[r2SCAN+U+rVV10] trigonal Cl₆MnTi₂ (P-31m): D_calc = 2.92 g/cm3
[r2SCAN+rVV10] trigonal Cr₂O₈Pb (P-3m1): magnetic moment = 0.00 μB/atom
[r2SCAN+rVV10] rhombohedral AuF₄Na₅ (R-3m): average volume per atom = 13.5 Å³ per atom
[PBEsol] cubic CoNi₃Sb₄Y₄ (P-43m): D_calc = 7.26 g/cm3, Fermi-level density of states = 0.64 per eV per atom